Calculated properties

* AlIn2Sc2N5 in Imm2: PBE (remark: doubtful) hole mass (harmonic mean over directions) 0.439 m_e
* gamma-sodium aluminum dioxide: PBE hole mass (harmonic mean over directions) 2.510 m_e
* SnTiCa2O6 in R3: r2SCAN (remark: doubtful) hole mass (harmonic mean over directions) 2.425 m_e
* KNaHCl in I-4m2: PBE hole mass (harmonic mean over directions) 4.845 m_e, highest zone-centre vibration of the computed cell 847.0 cm⁻¹
* ZnMgSi2O6 in R3: revPBE+D3 hole mass (harmonic mean over directions) 2.946 m_e, energy of mixing from ZnSiO3 and MgSiO3 in the R32 structure -10.20 meV/atom
* AgNa3I4 in P-43m: r2SCAN hole mass (harmonic mean over directions) 1.355 m_e
* Na2KN9 in C2/m: PBEsol hole mass (harmonic mean over directions) 2.313 m_e, shear modulus (Hill average) 5.66 GPa, Young's modulus (Hill average) 15.69 GPa, highest zone-centre vibration of the computed cell 2234 cm⁻¹, energy of mixing from NaN3 and KN3 in the C2/m structure 4.260 meV/atom, Poisson's ratio (Hill average) 0.387
* Ga2AlIn3P3As3 in Cm: PBEsol (remark: doubtful: the gap is so narrow that the bands may be inverted) hole mass (harmonic mean over directions) 0.076 m_e
* ordered In0.5Ga0.5S in R3m: LDA hole mass (harmonic mean over directions) 0.254 m_e
* MoSeTe, sheet: r2SCAN hole mass (harmonic mean over directions) 0.742 m_e
* SnNiLa2O6 in P21/c: PBE (remark: doubtful) hole mass (harmonic mean over directions) 1.159 m_e
* vanadium(V) oxide arsenate (VAsO5) in Pmn21: PBE+D3(BJ) (remark: doubtful) hole mass (harmonic mean over directions) 4.342 m_e
* ordered Ti0.5Zr0.5O2 in P4/nbm: PBE (remark: doubtful) hole mass (harmonic mean over directions) 2.815 m_e
* ordered Ba0.5Sr0.5O in P4/mmm: PBE+D3(BJ) hole mass (harmonic mean over directions) 0.898 m_e
* Li4Ta3NbO12 in R3: PBE hole mass (harmonic mean over directions) 2.774 m_e, energy of mixing from LiTaO3 and LiNbO3 in the R3c structure 1.539 meV/atom
* BiRb2K in F-43m: r²SCAN+D3(BJ) (remark: doubtful) hole mass (harmonic mean over directions) 0.919 m_e